An In atom (neighbours O at 2.07, 2.12, 2.12 and 2.27 Å; H at 1.80 Å; nearest metal Zn at 2.99 Å; 1.8 Å from the defect) at an O vacancy holding one H (charge 0; as H on metal; the missing O was bonded to 3 In; nearest metals In at 2.0 Å, In at 2.2 Å, In at 2.3 Å, Zn at 3.1 Å and In at 3.1 Å) in a-InGaZnO<sub>4</sub> was studied in HSE06 on r2SCAN geometries (remark: not checked against measurements; a learned potential made the glass; the structure isn't a minimum in HSE06; it may ionize in a larger cell; this method's Ga and In couplings were 30 to 70% too small in two measured radicals; the isotropic part lacks core polarization; this form is never the stable one in HSE06), where its isotropic hyperfine constant A<sub>iso</sub> of ¹¹⁵In equals -106 MHz, its ¹¹⁵In hyperfine coupling tensor principal component (smallest in magnitude) equals -95.0 MHz, its ¹¹⁵In A-tensor principal value (middle by absolute value) equals -109 MHz and its ¹¹⁵In hyperfine coupling tensor principal component (largest in magnitude) equals -112 MHz.
An In atom (neighbours O at 2.05, 2.07, 2.18 and 2.29 Å; nearest metal Zn at 3.18 Å; 2.23 Å from the defect) with the most spin in its sphere at an O vacancy with one H 3.4 Å away (charge 0; as H on metal; the missing O was bonded to 2 In and 2 Ga; the metals nearest to the vacant site are In at 2.2 Å, In at 2.3 Å, Zn at 2.4 Å, In at 2.7 Å and Ga at 3.2 Å) in non-crystalline In–Ga–Zn oxide with [In]:[Ga]:[Zn] = 2:3:1 was studied in DFT (r2SCAN) (remark: not checked against measurements; a learned potential made the glass; this method's Ga and In couplings were 30 to 70% too small in two measured radicals; the isotropic part lacks core polarization; this form is never the stable one in HSE06), where its isotropic hyperfine constant A<sub>iso</sub> of ¹¹⁵In equals 2586 MHz, its ¹¹⁵In hyperfine coupling tensor principal component (smallest in magnitude) equals 2531 MHz, its ¹¹⁵In A-tensor principal value (middle by absolute value) equals 2535 MHz and its ¹¹⁵In hyperfine coupling tensor principal component (largest in magnitude) equals 2690 MHz.
Within HSE06 on r2SCAN geometries, an In atom (neighbours O at 2.14, 2.14, 2.16, 2.21, 2.22 and 2.25 Å; nearest metal In at 2.99 Å; 2.77 Å from the defect) at an O vacancy with one H 3.9 Å away (charge 0; as H on metal; the missing O was bonded to 1 In and 2 Ga; the metals nearest to the vacant site are Ga at 1.4 Å, In at 2.2 Å, In at 2.5 Å, In at 2.6 Å and In at 3.6 Å) in amorphous InGaO_x (In/Ga = 3/1) (remark: not checked against measurements; a learned potential made the glass; this method's Ga and In couplings were 30 to 70% too small in two measured radicals; the isotropic part lacks core polarization; this form is never the stable one in HSE06) is found to have an isotropic hyperfine constant A<sub>iso</sub> of ¹¹⁵In of 48.3 MHz, a ¹¹⁵In hyperfine coupling tensor principal component (smallest in magnitude) of 45.4 MHz, a ¹¹⁵In A-tensor principal value (middle by absolute value) of 45.8 MHz and a ¹¹⁵In hyperfine coupling tensor principal component (largest in magnitude) of 53.7 MHz.
Within HSE06 on r2SCAN geometries, an In atom (neighbours O at 2.11, 2.12 and 2.18 Å; nearest metal Zn at 2.85 Å; 1.72 Å from the defect) with the most spin in its sphere at an O vacancy with one H 2.7 Å away (charge 0; as H on metal; the missing O was bonded to 1 In and 2 Zn; the metals nearest to the vacant site are In at 1.7 Å, Zn at 2.2 Å, Zn at 2.5 Å, Zn at 2.6 Å and Zn at 3.1 Å) in amorphous In-Zn oxide (In:Zn = 1:5) (remark: not checked against measurements; a learned potential made the glass; this method's Ga and In couplings were 30 to 70% too small in two measured radicals; the isotropic part lacks core polarization; this form is never the stable one in HSE06) is found to have an isotropic hyperfine constant A<sub>iso</sub> of ¹¹⁵In of 4652 MHz, a ¹¹⁵In hyperfine coupling tensor principal component (smallest in magnitude) of 4540 MHz, a ¹¹⁵In A-tensor principal value (middle by absolute value) of 4543 MHz and a ¹¹⁵In hyperfine coupling tensor principal component (largest in magnitude) of 4872 MHz.
An In atom (neighbours O at 2.07, 2.07, 2.11, 2.16 and 2.23 Å; nearest metal In at 3.21 Å; 4.39 Å from the defect) at an O vacancy with one H 2.4 Å away (charge 0; as H on metal; the missing O was bonded to 3 In and 1 Ga; the metals nearest to the vacant site are Ga at 1.6 Å, In at 2.3 Å, In at 2.5 Å, In at 3.6 Å and Ga at 3.8 Å) in non-crystalline In–Ga–Zn oxide with [In]:[Ga]:[Zn] = 3:1:1 was studied in HSE06 on r2SCAN geometries (remark: not checked against measurements; a learned potential made the glass; it may ionize in a larger cell; this method's Ga and In couplings were 30 to 70% too small in two measured radicals; the isotropic part lacks core polarization; this form is never the stable one in HSE06), where its isotropic hyperfine constant A<sub>iso</sub> of ¹¹⁵In equals 131 MHz, its ¹¹⁵In hyperfine coupling tensor principal component (smallest in magnitude) equals 128 MHz, its ¹¹⁵In A-tensor principal value (middle by absolute value) equals 129 MHz and its ¹¹⁵In hyperfine coupling tensor principal component (largest in magnitude) equals 135 MHz.
An In atom (neighbours O at 2.04, 2.09, 2.10, 2.15 and 2.15 Å; nearest metal In at 3.08 Å; 2.69 Å from the defect) at an O vacancy with one H 2.3 Å away (charge 0; as H on metal; the missing O was bonded to 3 In and 1 Zn; the metals nearest to the vacant site are In at 1.9 Å, In at 2.0 Å, In at 2.7 Å, Zn at 2.7 Å and In at 3.4 Å) in amorphous In-Ga-Zn oxide (In:Ga:Zn = 5:1:3) was studied in LAK on r2SCAN geometries (remark: not checked against measurements; a learned potential made the glass; the structure isn't a minimum in HSE06; the isotropic part lacks core polarization; this form is never the stable one in HSE06), where its isotropic hyperfine constant A<sub>iso</sub> of ¹¹⁵In equals -38.9 MHz, its ¹¹⁵In hyperfine coupling tensor principal component (smallest in magnitude) equals -35.5 MHz, its ¹¹⁵In A-tensor principal value (middle by absolute value) equals -39.8 MHz and its ¹¹⁵In hyperfine coupling tensor principal component (largest in magnitude) equals -41.3 MHz.
Within LAK on r2SCAN geometries, an In atom (neighbours O at 2.06, 2.12 and 2.28 Å; nearest metal Ga at 2.80 Å; 1.72 Å from the defect) at an O vacancy with one H 3.0 Å away (charge 0; as a hydroxyl; the missing O was bonded to 1 In and 2 Ga; the metals nearest to the vacant site are Ga at 1.4 Å, In at 1.7 Å, Ga at 1.7 Å, Ga at 3.3 Å and Ga at 3.4 Å) in amorphous In-Ga-Zn oxide (In:Ga:Zn = 1:4:1) (remark: not checked against measurements; a learned potential made the glass; it may ionize in a larger cell; the isotropic part lacks core polarization) is found to have an isotropic hyperfine constant A<sub>iso</sub> of ¹¹⁵In of 4237 MHz, a ¹¹⁵In hyperfine coupling tensor principal component (smallest in magnitude) of 4187 MHz, a ¹¹⁵In A-tensor principal value (middle by absolute value) of 4195 MHz and a ¹¹⁵In hyperfine coupling tensor principal component (largest in magnitude) of 4330 MHz.
Within LAK on r2SCAN geometries, an In atom (neighbours O at 2.12, 2.15, 2.19, 2.21 and 2.38 Å; nearest metal In at 3.13 Å; 2.16 Å from the defect) at an O vacancy holding one H (charge 0; as H on metal; the missing O was bonded to 2 In and 1 Ga; nearest metals In at 1.7 Å, Ga at 2.0 Å, In at 2.2 Å, Zn at 3.8 Å and In at 3.9 Å) in non-crystalline In–Ga–Zn oxide with [In]:[Ga]:[Zn] = 2:1:1 (remark: not checked against measurements; a learned potential made the glass; it may ionize in a larger cell; the isotropic part lacks core polarization; this form is never the stable one in HSE06) is found to have an isotropic hyperfine constant A<sub>iso</sub> of ¹¹⁵In of 1848 MHz, a ¹¹⁵In hyperfine coupling tensor principal component (smallest in magnitude) of 1790 MHz, a ¹¹⁵In A-tensor principal value (middle by absolute value) of 1791 MHz and a ¹¹⁵In hyperfine coupling tensor principal component (largest in magnitude) of 1963 MHz.
Within HSE06 on r2SCAN geometries, an In atom (neighbours O at 2.13, 2.18, 2.18, 2.18, 2.19 and 2.29 Å; nearest metal In at 3.09 Å; 4.64 Å from the defect) at an O vacancy with one H 2.5 Å away (charge 0; as H on metal; the missing O was bonded to 3 In and 1 Zn; the metals nearest to the vacant site are In at 2.0 Å, In at 2.4 Å, In at 2.5 Å, In at 2.5 Å and Zn at 3.7 Å) in amorphous InZnO_x (In/Zn = 5/1) (remark: not checked against measurements; a learned potential made the glass; it may ionize in a larger cell; this method's Ga and In couplings were 30 to 70% too small in two measured radicals; the isotropic part lacks core polarization; this form is never the stable one in HSE06) is found to have an isotropic hyperfine constant A<sub>iso</sub> of ¹¹⁵In of 67.3 MHz, a ¹¹⁵In hyperfine coupling tensor principal component (smallest in magnitude) of 65.8 MHz, a ¹¹⁵In A-tensor principal value (middle by absolute value) of 66.5 MHz and a ¹¹⁵In hyperfine coupling tensor principal component (largest in magnitude) of 69.5 MHz.
Within LAK on r2SCAN geometries, an In atom (neighbours O at 2.10, 2.15, 2.27, 2.29 and 2.38 Å; H at 2.02 Å; nearest metal In at 3.31 Å; 2.02 Å from the defect) at an O vacancy holding one H (charge 0; as H on metal; the missing O was bonded to 2 In and 2 Zn; nearest metals In at 1.6 Å, In at 2.1 Å, Zn at 2.3 Å, Zn at 3.1 Å and Zn at 3.5 Å) in non-crystalline In–Ga–Zn oxide with [In]:[Ga]:[Zn] = 5:1:6 (remark: not checked against measurements; a learned potential made the glass; it may ionize in a larger cell; the isotropic part lacks core polarization; this form is never the stable one in HSE06) is found to have an isotropic hyperfine constant A<sub>iso</sub> of ¹¹⁵In of 32.4 MHz, a ¹¹⁵In hyperfine coupling tensor principal component (smallest in magnitude) of 26.7 MHz, a ¹¹⁵In A-tensor principal value (middle by absolute value) of 27.8 MHz and a ¹¹⁵In hyperfine coupling tensor principal component (largest in magnitude) of 42.7 MHz.
The metal with the most spin at an O vacancy holding one H (charge 0; with one electron trapped on metals) in amorphous In-Ga oxide (In:Ga = 1:1) was studied in HSE06 on r2SCAN geometries (remark: not checked against measurements; a learned potential made the glass; this method's Ga and In couplings were 30 to 70% too small in two measured radicals; the isotropic part lacks core polarization; such forms are almost never the stable ones; some sites may ionize in a larger cell; some sites have a separate and much higher structure than the next lower charge's), where its ⟨A<sub>iso</sub>(¹¹⁵In)⟩ over 7 sites where that is In equals 5852 MHz, its minimum ¹¹⁵In a<sub>iso</sub> across the 7 sites where that metal is indium equals 2937 MHz, its maximum ¹¹⁵In a<sub>iso</sub> across the 7 sites where that metal is indium equals 8359 MHz, its A<sub>iso</sub> of ¹¹⁵In, 1σ scatter over 7 sites where that is In equals 2128 MHz, its ¹¹⁵In isotropic hfc, mean over 3 sites where it bonds to 3 O equals 5199 MHz and its ¹¹⁵In isotropic hfc, mean over 4 sites where it bonds to 4 O equals 6342 MHz.
An In atom (neighbours O at 2.06, 2.11, 2.19, 2.26, 2.29 and 2.49 Å; nearest metal Ga at 2.86 Å; 5.68 Å from the defect) at an O vacancy holding one H (charge 0; as H on metal; the missing O was bonded to 2 In and 1 Zn; nearest metals Zn at 1.8 Å, In at 2.2 Å, In at 2.3 Å, Zn at 2.9 Å and Ga at 3.5 Å) in non-crystalline In–Ga–Zn oxide with [In]:[Ga]:[Zn] = 2:1:2 was studied in DFT (r2SCAN) (remark: not checked against measurements; a learned potential made the glass; it may ionize in a larger cell; this method's Ga and In couplings were 30 to 70% too small in two measured radicals; the isotropic part lacks core polarization; this form is never the stable one in HSE06), where its isotropic hyperfine constant A<sub>iso</sub> of ¹¹⁵In equals 209 MHz, its ¹¹⁵In hyperfine coupling tensor principal component (smallest in magnitude) equals 203 MHz, its ¹¹⁵In A-tensor principal value (middle by absolute value) equals 204 MHz and its ¹¹⁵In hyperfine coupling tensor principal component (largest in magnitude) equals 219 MHz.